With DFT-r2SCAN, we obtain for SrPtO₃ [No. 62] a volume of 12.5 Å^3/atom.